{"formula": "a 4-atom Nb cluster on bare TiN(100)", "case": "lowest form found, unreacted with the surface", "xc": "RPBE", "remark": "the same calculation in r2SCAN+rVV10 missed its lab check; a much lower form may have been missed", "energy gain per atom on clustering of isolated adatoms (positive if clustering is favorable) [eV]": 2.03, "binding energy of one atom to the rest of the adsorbed cluster, relative to an isolated adatom (positive if bound) [eV]": 3.59, "formation energy per metal atom (reference: bulk metal) [eV]": 1.51, "E_b = (E_slab + n E_atom − E_cluster/slab)/n [eV]": 4.87, "fragmentation energy into adsorbed clusters of 2 and 2 atoms [eV]": 2.74}
{"formula": "hydroxylated (0001) surface of α-Al2O3 with a bridging OH density of 15.3 nm⁻²", "case": "C atom (in C2H5S; bonded to 2 H, C and S) of the adsorbed product of the step OH* + EtSH → SEt* + H2O, coverage 0.73 per nm²", "xc": "HSE06 ΔSCF on r2SCAN+rVV10 geometries", "remark": "not checked against measurements; the product may have lower forms", "core-level C 1s binding-energy shift (relative to C bonded to 2 H, C and S in gaseous EtSH) [eV]": -2.37}
{"formula": "the product complex of the gas-phase ligand exchange Rh(CH2CHCH2)3 + AlI3 → Rh(CH2CHCH2)2I + Al(CH2CHCH2)I2", "case": "singlet", "xc": "r2SCAN-D4//ωB97X-D3(BJ)", "remark": "not checked against measurements", "298 K enthalpy referenced to the isolated reactants [kJ mol⁻¹]": -83.7}
{"formula": "Rh", "sg": "Fm-3m", "case": "free-standing 0.88 nm thick (111) film, 4 atomic layers", "xc": "PBEsol + non-self-consistent spin-orbit coupling on rescaled r2SCAN geometries", "g(E_F), electronic density of states per atom at the Fermi level [states/(eV atom)]": 1.63}
{"formula": "surface reaction BF_ads + H_ads → HF_ads + B_ads on W(110)", "xc": "RPBE//rev-vdW-DF2", "remark": "only an estimate, as no saddle converged", "activation barrier with respect to the separately adsorbed reactants [eV]": 2.51}
{"formula": "single MoS2 sheet", "case": "recoil ejection of S from the surface, kick 25° from the outward normal at a random open azimuth to the S atom, which has 3 S-Mo bonds to the surface and is outermost, 1.40 nm² cell at 0 K", "xc": "PBEsol on r2SCAN geometries", "remark": "not checked against measurements", "neutral S removal energy at frozen geometry [eV]": 6.65}
{"formula": "clean Si(001)-2×1", "case": "band of the Si-Cl stretch of Cl bonded to Si (one mode per cell) at the reacting site after the step SiH3Cl(g) → SiH2Cl* + H* (at the two atoms of one dimer (bare Si and bare Si)), 2.4 nm² cell", "xc": "r2SCAN+rVV10", "remark": "the product may have lower forms", "harm. freq. [1/cm]": 526, "harmonic frequency with H replaced by D [1/cm]": 513}
{"formula": "interstitial O in amorphous InGaZnO4 (cooling rate of 270 × 10¹² K/s)", "case": "at a site where it rests at charge 0 as a peroxide ion, with O bonded to In at 2.17 Å, In at 2.23 Å, In at 2.24 Å, and O bonded to Ga at 1.90 Å, In at 2.25 Å", "xc": "DD-PBE0", "remark": "a learned potential made the glass; not checked against measurements, and a related check on crystals missed; a single hole may be bound too weakly; one site in one model; a lower form of another sort isn't counted", "effective electron–electron correlation energy U [eV]": -0.84}
{"formula": "baddeleyite-type HfO2", "case": "(Sc(Hf) + Si(Hf)) complex, charge -1, C1 symmetry", "xc": "DFT-r2SCAN", "⟨d(Si–O)⟩ over 3 O neighbors of the defect Si [Å]": 1.665, "net spin magnetic moment [μB]": 0}
{"formula": "H-terminated Si(110) except at the reaction site", "case": "reaction Si2H6(g) → SiH3* + SiH3* (dissociative adsorption) at two bonded surface atoms (bare Ge and bare Ge), 1.25 nm² cell", "xc": "transition-state theory on r2SCAN+rVV10", "remark": "this method missed its lab check on barriers", "log10 of the reaction rate per free site in s⁻¹ from the gas at 1 Torr and 400 °C": -1.4, "log10 of the reaction rate per free site in s⁻¹ from the gas at 1 Torr and 600 °C": -0.7, "log10 of the reaction rate per free site in s⁻¹ from the gas at 1 Torr and 800 °C": -0.2, "log10 of the reaction rate per free site in s⁻¹ from the gas at 1 Torr and 1000 °C": 0.1, "log10 of the rate coefficient in s⁻¹ for crossing the barrier out of the adsorbed state at 400 °C": 6.3, "log10 of the rate coefficient in s⁻¹ for crossing the barrier out of the adsorbed state at 600 °C": 7.5}
{"formula": "SiGe (F-43m) with P replacing 3.12% of the Si atoms (7.3×10²⁰ cm⁻³)", "case": "ordered alloy, periodic array of neutral dopants, at the undoped r2SCAN lattice, no spin-orbit coupling", "xc": "DFT-r2SCAN", "remark": "not checked against measurements", "E_c(L) − E_CBM in the undoped host [eV]": 0.421, "Δ(E_L − E_c) of the L conduction valley on doping [eV]": -0.024}
{"formula": "Cu", "sg": "Fm-3m", "case": "in tension along [210], other stresses relaxed", "xc": "DFT-r2SCAN", "lateral strain ε_lat parallel to [001] at 1% axial extension [%]": -0.6, "lateral strain ε_lat parallel to [001] at 2.5% axial extension [%]": -1.6, "lateral strain ε_lat parallel to [001] at 5% axial extension [%]": -3.7, "lateral strain ε_lat parallel to [001] at 6.2% axial extension [%]": -5.0, "lateral strain ε_lat parallel to [001] at 7.5% axial extension [%]": -6.6, "lateral strain ε_lat parallel to [001] at 8.8% axial extension [%]": -8.3}
{"formula": "gas-phase dissociative ionization e⁻ + ZrCp(OH)2 → Zr(OH)2⁺ + Cp + 2 e⁻", "xc": "ωB97M-V//ωB97X-D3(BJ)", "remark": "not checked against measurements", "thermodynamic energy threshold E_thr at 0 K [eV]": 10.71}
{"formula": "gas-phase reaction MoOF4 + Si(NH2)3 → MoF4 + Si(O)(NH2)3", "case": "second reactant: a molecular model of a K centre, which is a threefold Si with an unpaired electron; surface modeled: silicon nitride", "xc": "PW6B95-D3(BJ)//ωB97X-D3(BJ)", "remark": "not checked against measurements; the pair has a much lower bound form, so the molecule may stay on the site instead", "enthalpy of reaction at 298 K [kJ mol⁻¹]": 46.4}
{"formula": "splitting of cyclo[C(CHCH3)CHCHCHCH] into cyclo[C(CHCH2)CHCHCHCH] and atomic hydrogen on silicon-terminated IrSi(011) (all species adsorbed, axes b < a < c)", "xc": "harmonic transition-state theory on optB88-vdW//rev-vdW-DF2", "remark": "the same calculation in rev-vdW-DF2 missed its lab check on barriers", "log10 of the forward rate constant in s⁻¹ at 200 °C": 1.1, "log10 of the forward rate constant in s⁻¹ at 300 °C": 3.2, "log10 of the forward rate constant in s⁻¹ at 400 °C": 4.6, "log10 of the reverse rate constant in s⁻¹ at 300 °C, per site at unit coverages": 6.3, "log10 of the probability of reaction per surface impingement from the gas at 300 °C": 0.0}
{"formula": "bare W(110) versus amorphous Si3N4 with 4.3 NH2 and 4.3 NH per nm²", "case": "initial uptake of HfCl4 after the inhibitor 3-hexyne (100 Pa; a layer with a one-molecule gap in each cell wherever it stays), precursor at 10 Pa", "xc": "transition-state theory on optB88-vdW//r2SCAN+rVV10 (no better than guessing on published processes)", "remark": "r2SCAN+rVV10 missed its lab check on sticking probabilities; first steps on ideal surfaces, not a film's selectivity; one patch of a glass that a learned potential made; the slab has a lower form; this approach missed its lab check on selectivity; uptake on Si3N4 may be too high; uptake on W(110) is rough", "log10 of the ratio of the uptake rate on W(110) to that on Si3N4 at 150 °C": -0.6}
{"formula": "NbSi2", "sg": "No. 180", "xc": "r2SCAN + defect scattering theory", "remark": "not checked against measurements; this defect holds the excess only below a site fraction of about 3e-04 at 400 °C", "residual resistivity per at.% excess Si in the dilute limit, with Nb vacancies as the compensating defect [micro-ohm cm]": 113}
{"formula": "α-cristobalite SiO2(101) with 2.4 OSiMe3 and 2.4 OH per nm²", "case": "surface C atom (bonded to 3 H, and to C of the adsorbate; 1.8 Å below the adsorbate-free surface's top heavy atom) beside reacted acetone (turned into C4H9O (with CH3 from the slab, on Si)), coverage 0.61 per nm²", "xc": "PBEsol ΔSCF on r2SCAN+rVV10 geometries", "remark": "its lab check passed, but had no case like this; one of several forms of this termination; other products may be lower", "C 1s XPS peak position on a binding-energy scale zeroed at the adsorbate-free surface's vacuum level and calibrated with one measured line [eV]": 288.91}
{"formula": "w-Al0.67Sc0.33N(0001) capacitor with MoO2-terminated SrMoO3(001) electrodes under short-circuit boundary conditions", "case": "8 cation planes thick, ordered alloy with zigzag chains of the rarer cation, cubic perovskite SrMoO3 strained to fit the film, single domain, polarity named as it started, at the interface that the polarization points toward", "xc": "r2SCAN+rVV10", "remark": "not checked against measurements; the film didn't stay uniform, so its phase and any polarization are only the starting ones; an electrode reconstructed; an interface reacted", "density of atomic contacts across the interface between film-side Al and electrode-side O [per nm²]": 7.2, "minimum Al(film)–O(electrode) interatomic distance d_min [Å]": 1.86, "mean interfacial bond length between film Al and electrode O [Å]": 1.89, "density of atomic contacts across the interface between film-side Sc and electrode-side O [per nm²]": 4.8, "minimum Sc(film)–O(electrode) interatomic distance d_min [Å]": 2.15, "mean interfacial bond length between film Sc and electrode O [Å]": 2.25}
{"formula": "SiBr2 adsorbed on the Si-terminated TiSi(210) surface (b < c < a)", "xc": "rev-vdW-DF2", "remark": "this method missed its lab check", "E_ad (negative = bound) [eV]": -2.70, "energy of formation from HBr(g), SiH4(g) and H2(g) [eV]": -2.92}
{"formula": "Ta54C36N10 in the amorphous state", "case": "melt-quenched", "xc": "DFT-PBEsol", "remark": "some light atoms bonded to each other; one sample is partly crystalline; a learned potential made the glass", "density d [g/cm³]": 13.9}
{"formula": "NbI4", "sg": "Cmc21", "xc": "optB88-vdW//rev-vdW-DF2", "remark": "not checked against measurements", "enthalpy of formation at 298 K from solid Nb and I2 gas at 1 bar (harmonic approximation) [eV atom⁻¹]": -0.852}
{"formula": "bare Ge(100), with buckled dimers (p(2×2))", "case": "Cl atom (bonded to Ge of the surface; one of 2 alike) of reacted Cl2 (split into 2 × Cl (on Ge)), coverage 0.78 per nm²", "xc": "r2SCAN on r2SCAN+rVV10 geometries", "remark": "other products may be lower", "ground-state Bader charge of Cl [e]": -0.55, "Bader atomic charge q(Cl) in the core-hole final state, hole charge counted [e]": 0.08, "increase in the adsorbate's Bader electron population with the core hole (an overestimate of the charge transfer)": 0.34, "CLS_max − CLS_min for Cl 2p3/2 over like atoms (initial state) [eV]": 0.12}
{"formula": "reaction AlH(iPr-amd)* → Al(iPr-amd)* + H* on Co(0001)", "case": "iPr-amd: N,N'-diisopropylacetamidinate", "xc": "harmonic transition-state theory on r2SCAN+rVV10//rev-vdW-DF2", "remark": "the same calculation in rev-vdW-DF2 missed its lab check on barriers", "log10 of the forward rate constant in s⁻¹ at 200 °C": 10.9, "log10 of the forward rate constant in s⁻¹ at 300 °C": 11.3, "log10 of the forward rate constant in s⁻¹ at 400 °C": 11.5, "log10 of the reverse rate constant in s⁻¹ at 300 °C, per site at unit coverages": -2.7}
{"formula": "bcc Nb Σ5 (310)[001] symmetrical tilt grain boundary with C impurity", "case": "one solute atom per 0.86 nm²", "xc": "DFT-PBEsol", "remark": "the same calculation in r2SCAN missed its lab check; the two sides sheared, so it depends on the coverage", "E_seg,min (from a bulk Nb interstitial site, negative if bound) [eV]": -1.33}
{"formula": "SrIrIn2", "sg": "No. 63", "case": "r2SCAN structure, axes a < c < b", "xc": "LAK + Boltzmann transport with a constant mean free path", "remark": "not checked against measurements", "Δρ_⊥/ρ_0 (orbital, averaged over three axes, Bλ = 100 T·nm) [%]": 2.3, "Δρ_⊥/ρ_0 (orbital, averaged over three axes, Bλ = 1000 T·nm) [%]": 53, "orbital Δρ_∥/ρ_0 averaged over three axes at Bℓ = 100 T·nm [%]": 0.81, "orbital Δρ_∥/ρ_0 averaged over three axes at Bℓ = 1000 T·nm [%]": 16}
{"formula": "isolated F⁰–V⁰ atom pair", "case": "lowest electronic state found", "xc": "scalar-relativistic r2SCAN", "gap from the lowest to the next electron configuration found with the atoms 0.7 Å apart [eV]": 0.59, "gap from the lowest to the next electron configuration found with the atoms 0.8 Å apart [eV]": 0.32, "gap from the lowest to the next electron configuration found with the atoms 0.9 Å apart [eV]": 0.09, "gap from the lowest to the next electron configuration found with the atoms 1 Å apart [eV]": 0.31, "gap from the lowest to the next electron configuration found with the atoms 1.1 Å apart [eV]": 0.33, "gap from the lowest to the next electron configuration found with the atoms 1.2 Å apart [eV]": 0.12}
{"formula": "zinc-blende InAs", "sg": "F-43m", "case": "S on As's site, charge +1, no free-carrier scattering, 1e20 defects/cm³", "xc": "r2SCAN + T-matrix and Boltzmann transport", "remark": "this method missed its lab check on dopants that give free carriers; the defect's scattering is probably a little low; the host's gap nearly or wholly closes in this functional", "LTC at 300 K with the defect modelled solely by changes in interatomic force constants [W/(m K)]": 21.2}
{"formula": "hydroxylated ZrO2(-111) in the monoclinic phase, with 4.5 bridging OH/nm²", "case": "reaction MoOCl4 → MoOCl3* + Cl*, 1.33 nm² cell, gas at 10 Pa", "xc": "transition-state theory on r2SCAN+rVV10", "remark": "this method missed its lab check on sticking probabilities; includes a rearrangement of the surface; with estimated vibrations", "log10(ν / s⁻¹) of the reaction out of the adsorbed state at 250 °C": 12.9, "log10 of the first-order rate constant for reaction of the adsorbed species, in s⁻¹, at 250 °C": 4.7}
{"formula": "dissociation Al(C2H5)2(acac)* → Al(C2H5)2* + acac* on the Al/Co-terminated CoAl(110) surface", "case": "acac: acetylacetonate", "xc": "harmonic transition-state theory on rev-vdW-DF2", "remark": "this method missed its lab check on barriers; the program warned about an electronic state; DFT didn't follow the whole path", "log10 of the forward rate constant in s⁻¹ at 200 °C": 3.1, "log10 of the forward rate constant in s⁻¹ at 300 °C": 4.8, "log10 of the forward rate constant in s⁻¹ at 400 °C": 6.1, "log10 of the reverse rate constant in s⁻¹ at 300 °C, per site at unit coverages": 7.1, "log10 of the probability of reaction per surface impingement from the gas at 300 °C": -0.1}
{"formula": "NH2/NH-terminated a-Si3N4 (4.3 NH2 nm⁻², 4.3 NH nm⁻²)", "case": "surface N atom (bonded to H and 2 Si, and to Al of the adsorbate; 0.9 Å below the adsorbate-free surface's top heavy atom) beside intact adsorbed AlMe2Cl, coverage 0.86 per nm²", "xc": "r2SCAN ΔSCF on r2SCAN+rVV10 geometries", "remark": "its lab check passed, but had no case like this; one small patch, and a learned potential made the glass; the surface is metastable, as it has a lower form", "N 1s XPS peak position on a binding-energy scale zeroed at the adsorbate-free surface's vacuum level and calibrated with one measured line [eV]": 402.22, "N 1s chemical shift referenced to the substrate's own N 1s line [eV]": 1.20, "initial-state contribution to the N 1s core-level shift relative to the substrate peak [eV]": 1.00, "final-state relaxation term in BE(N 1s) − BE(substrate N 1s) [eV]": 0.20}
{"formula": "perovskite phase of SrTiO3", "case": "(111) film clamped to the lattice of SrMoO3, space group P1, pseudocubic axes a ≤ b ≤ c", "xc": "DFT (LDA)", "remark": "the same calculation in r2SCAN+rVV10 missed its lab check; functionals give different space groups; the cell is polar, so this may be a frozen ferroelectric's response; r2SCAN+rVV10 missed a lab check of how strain shifts anatase's soft mode; omits the quantum motion that keeps real SrTiO3 non-polar", "ω_soft (E ∥ a) [1/cm]": 48, "soft-mode frequency (E ∥ b) [1/cm]": 37, "soft phonon frequency for polarization along c [1/cm]": 37, "ratio of the soft-mode dielectric strength to the ionic permittivity along a": 0.34, "fraction of the b-axis ionic permittivity due to the soft mode": 0.73, "Δε_soft/ε_ion along c": 0.52}